Simulation summary

Mo(110) with half a monolayer of O adsorbed at three-fold hollows in a (2×1) pattern, O atom (bonded to S, and to Mo of the surface) of intact adsorbed MeSO3H, at a coverage of 0.89/nm² by r2SCAN+rVV10 (remark: at best metastable, as a reacted form is lower) → length of the O–S bond 1.48 angstrom, O(adsorbate)-Mo(surface) bond distance 2.23 angstrom, height relative to the topmost heavy atom of the surface before adsorption 1.1 angstrom